DFT results

Crystal	Symmetry	Functional	Remark	Result	experiment
CuI2Li4N	Immm, #71	PBEsol	doubtful	ε∞ (isotropic average) 5.192; orientationally averaged refractive index in the long-wavelength limit 2.279	-
BaGeSiSrZn2	P3m1, #156	WC	-	density of states within about 0.2 eV of the Fermi energy 0.220 states/eV per atom	-
yttrium scandium oxide YScO3	P6_3/mmc, #194	r2SCAN+D3(BJ)	-	computed Eg 3.75 eV	YScO3 (phase not stated): band gap = 5.8 eV (film, co-sputtered on Ge)
sodium indium bismuth iodide NaIn2BiI6	R3, #146	HISS	-	volume 44.2 Å³/atom	-
Ge2SbScSe5	P3m1, #156	r²SCAN	doubtful: it includes the strain energy of another functional's geometry	heat of formation -0.65 eV per atom	-
ordered Sc0.125Al0.875N	P3m1, #156	r²SCAN	-	computed Eg (direct) 3.426 eV	-
Mg2SnGeN4	Pmn21	HSE06	-	volume 12.7 Å³/atom	-
KCu2BiCl6	R-3	PBEsol	-	ε∞ (isotropic average) 3.862; orientationally averaged refractive index in the long-wavelength limit 1.965; birefringence n∥ − n⊥ relative to the optic axis -0.392	-